Calculated properties

With DFT-r2SCAN, we obtain for cubic NiKCl$_{3}$ (space group No. 221) (remark: not the ground state; doubtful) a Poisson's ratio (Voigt–Reuss–Hill average) of 0.268, a speed of sound (longitudinal, polycrystalline) of 5.224 km s⁻¹, an aggregate shear-wave velocity V$_{S}$ of 2.943 km s⁻¹ and a Debye temperature from elastic constants of 353.1 K.

With DFT-PBEsol, we obtain for orthorhombic TaGeW$_{2}$Si$_{2}$ (space group No. 38) (5 GPa) an electronic density of states near the Fermi level (within about 0.2 eV) of 0.568 states/eV per atom.

With SevenNet-0 (machine-learned potential), we obtain for Ca3SeTe2 (space group P-3m1) a mean atomic volume of 30.8 Å³/atom.

With SOGGA11-X, we obtain for monoclinic Zn$_{2}$Mg$_{2}$S$_{2}$TeSe (space group No. 6) a lowest photon energy hν with α ≥ 10 μm⁻¹ of 5.566 eV, a R at 589 nm of 12.76 %, a n at 589 nm of 2.111, an extinction coefficient k at 589 nm of 0.000, a n at 193 nm of 3.088 and an extinction coefficient k at 193 nm of 0.460.

Calculations on Ta3W2Nb3 (space group Imm2) with DFT-PBEsol yield a mean atomic volume of 17.0 Å³/atom.

Calculations on tetragonal Zn$_{3}$La$_{2}$Mg (space group No. 123) (shear strain of +4.5% between the [110] and [001] directions) with AM05 yield an electronic density of states near the Fermi level (within about 0.2 eV) of 0.817 states/eV per atom.

With DFT-r2SCAN, we obtain for In4P3As (space group R3m) an electron band mass of 0.05 mₑ.

Calculations on orthorhombic AgCuCo$_{6}$ (space group No. 25) (7.5 GPa) with DFT-PBEsol yield an electronic density of states near the Fermi level (within about 0.2 eV) of 0.979 states/eV per atom, a DOS spin polarization near E$_{F}$ of -68.76 % and a maximum local spin moment of 1.742 μB.